formula, symmetry, case, theory, remark, result
Ba2F6Pb, Immm, (010) in-plane biaxial strain of +0.8%, optB88-vdW, -, strain-induced change in total energy 0.799 meV atom⁻¹; average in-plane stress (σxx + σyy)/2 (tensile > 0) 0.835 GPa
ZrNiSi, P4/nmm, -, GGA-PBEsol, -, resistivity ρ at 300 K 24.7 μΩ cm
MgS2Te2Zn3, R3m, -, r²SCAN+SOC, -, calculated lowest direct bandgap 0.690 eV
AlNaS4Zn2, I-42m, -, r²SCAN, -, crystallographic density Dx 3.045 g cm⁻³; mean nearest-neighbor separation 2.329 Å; lattice parameter along the a axis 5.709 Å; length of lattice vector c 10.34 Å; mean distance d_avg of the 4 nearest atoms from the Zn site 2.369 Å
Ca3Ga2O6, I4/mmm, -, HSE, -, calculated E_gap 3.30 eV
TiAgAl5, P4/mmm, -, MS2, doubtful: it includes the strain energy of another functional's geometry, formation enthalpy -0.12 eV/atom
PbSSe2TeZn3, Cm, -, r²SCAN, -, atomic volume 25.8 A^3/atom
Sc2AlN3, I4/mmm, +2.25% uniaxial strain along [001], vdW-DF-C09, -, calculated E_gap 0.24 eV
CSi, P3m1, (11-20) in-plane biaxial strain of +3%, r²SCAN, -, strain-induced change in total energy 32.17 meV atom⁻¹; average in-plane stress (σxx + σyy)/2 (tensile > 0) 15.83 GPa
AsCoS, Pmn21, sheared by +1.2% between the [010] and [001] axes, r²SCAN, -, strain-induced change in total energy 0.869 meV atom⁻¹; shear stress component 1.580 GPa
Ag2BaMgSi, I-4m2, -, HISS, -, atomic volume 24.1 A^3/atom
CoHfRh2, P4/mmm, -, DFT-LDA, doubtful: it relaxed to a cell whose proportions differ from the given one's by over 8%, atomic volume 13.6 A^3/atom
Ti3W, Cmmm, -, r²SCAN+SOC, -, density of states N(E) averaged over approximately EF ± 0.2 eV 1.730 states/eV per atom; mean magnitude of the group velocity on the Fermi surface 2.340 10⁵ m/s
RhVZn, P4/nmm, "ε_biax = -3% in the (001) plane, all other strains zero", PET-OMAD-S (machine-learned potential), -, strain-induced change in total energy 31.43 meV atom⁻¹; average in-plane stress (σxx + σyy)/2 (tensile > 0) -13.77 GPa
HfIrMgTl, F-43m, -, PET-OMAD-S (machine-learned potential), -, bulk elastic modulus 138 GPa
Ir2PtNi, I-4m2, -, r²SCAN, -, atomic volume 13.6 A^3/atom
AcH6Rh, R-3m, (0001) in-plane biaxial strain of -2%, PBEsol+SOC, -, atomic volume 9.4 A^3/atom
Ni5CuAl4, P4/mmm, -, PET-OMat-S (machine-learned potential), -, formation enthalpy -0.53 eV/atom
AlIn2N4Sc, R-3m, -, PBEsol on HSE06 bands + spin-orbit coupling, -, "electron mobility (directional average, 300 K) 200.8 cm2/V·s; basal-plane electron mobility at 300 K 196.9 cm2/V·s; c-axis electron mobility at 300 K 208.4 cm2/V·s; average electron mobility in the strained plane at 300 K 196.9 cm2/V·s; electron mobility μe normal to the strain plane at 300 K 208.4 cm2/V·s"
Al2Cu2Pt, Cm, -, EAM (force field), -, atomic volume 13.8 A^3/atom
AsIn5N2PSb, Cm, -, SevenNet-l3i5 (machine-learned potential), -, atomic volume 23.5 A^3/atom
2H-VTe2, P63/mmc, on the lattice of MoTe2, r²SCAN+rVV10, -, magnetic moment per atom 0.33 μ_B/atom
InAl2P3, P3m1, -, GGA-PBEsol, -, calculated E_gap 1.17 eV
Ga2In2SSe2Te, Cm, -, HSE06+D3(BJ), -, effective mass of electrons 0.16 m₀